Calculated properties

[DFT (r2SCAN)] Mg8Sb (I4/mmm): 5s-projected local density of states at the Fermi level per eV per antimony atom = 0.034, 5p-projected local density of states at the Fermi level per eV per antimony atom = 0.24
[DFT (r2SCAN)] HgPtO2 (R-3m): DOS(EF) = 0.35 per eV per atom
[DFT (r2SCAN)] Y3Cu4Zn2 (Amm2): reflectivity for light of wavelength 450 nm = 53 %, reflectivity for light of wavelength 550 nm = 52 %, reflectivity for light of wavelength 633 nm = 48 %, reflectivity for light of wavelength 650 nm = 49 %
[r2SCAN shifted to the HSE06 gap] CaCuScTeSe2 (Cmcm): refractive index na at 589 nm = 3.33, b-axis refractive index at 589 nm = 3.14, index of refraction for c-polarized light (589 nm) = 3.94
[DFT (r2SCAN)] Ca2IrGe2 (C2/m): mean Bader atomic volume of calcium = 14.2 Å^3, mean Bader atomic volume of iridium = 26.6 Å^3, mean Bader atomic volume of germanium = 26.0 Å^3
[r2SCAN+U] Li6V5O12 (P1): electron effective mass = 2.30 m_e
[DFT (r2SCAN)] LaNiIrGe2 (P4/nmm): average Bader charge of La = 1.57 e, average Bader charge of Ni = -0.51 e, average Bader charge of Ir = -0.86 e, average Bader charge of Ge = -0.10 e
[r2SCAN+rVV10] Cs4CeAc3S8 (R-3m): local magnetic moment on Ce = 1.00 μ_B